Calculated properties

HfO2: monoclinic HfO2 with 1 Si added, and 1 Hf and 2 O removed, in charge state +2, structure a369bb | PBEsol | energy relative to the initial configuration: 0.22 eV